We ran r2SCAN on orthorhombic NaClO4 [Cmcm] and found that its ρ is 2.57 g/cm^3 and its cohesive energy is 2.94 eV per atom. In experiments on it, the density is 2.499 g/cm³ (orthorhombic, 293 K) and the cohesive energy is 2.818 eV per atom. We ran r2SCAN on Sr2AuBi [Fm-3m] and found that its ρ is 7.63 g/cm^3, its energy relative to competing phases is 4 meV/atom and its cohesive energy is 3.30 eV per atom. We ran r2SCAN on Mg2BeAs2 [P-4m2] and found that its formation energy per atom is -0.38 eV per atom. We ran r2SCAN on BeVO2(AsO4) [Cc] and found that its cell volume per atom is 13.0 Å³ per atom. When RbTl3(CO3)Cl2 [Pm] is calculated with HSE06, the calculated band-gap energy is 3.68 eV. We ran r2SCAN on schafarzikite-type NiSb2O4 and found that its calculated band-gap energy is 1.86 eV. We ran r2SCAN on LiErO2 [I4/mcm] and found that its ρ is 8.56 g/cm^3 and its energy relative to competing phases is 467 meV/atom. When CaFeCrO4 [Pnma] is calculated with r2SCAN+U, the cell volume per atom is 10.5 Å³ per atom. We ran r2SCAN on LuTh2SbO4 [P4/mmm] and found that its cell volume per atom is 17.6 Å³ per atom. We ran HSE06 on Bi2TaO5F [Cm] and found that its cell volume per atom is 13.9 Å³ per atom. We ran LDA against the same mixture on ThOs3B2 [P6/mmm] (compare: mixture) and found that its LDA energy relative to the mixture of competing phases is 33 meV/atom. When KF (potassium fluoride) [Fm-3m] is calculated with r2SCAN, the ρ is 2.57 g/cm^3, the energy relative to competing phases is -549 meV/atom and the cohesive energy is 3.79 eV per atom. In experiments on it, the density is 2.48 g/cm³ (NaCl type, 293 K) and the cohesive energy is 731 kJ/mol (heats of formation).